Calculated properties

[r²SCAN] Au2Ga3Mg8 in Cmmm, no. 65: volume = 20.9 Å³ per atom
[r²SCAN] Hf3Ni7P4 in C2/m, no. 12: volume = 12.6 Å³ per atom
[r²SCAN] La6PdCu in I4/mmm: volume = 31.2 Å³ per atom
[r²SCAN] Au5Mg4Ti in Pmmm, no. 47: volume = 17.4 Å³ per atom
[r²SCAN] LaMgAuIn in F-43m: volume = 24.6 Å³ per atom
[r2SCAN+rVV10] CsAcPo2 in R-3m: volume = 48.1 Å³ per atom
[r2SCAN+rVV10] AsCuSbTe in R-3m, no. 166: volume = 25.9 Å³ per atom
[r²SCAN] Au2GaPd3 in Cmmm, no. 65: volume = 15.6 Å³ per atom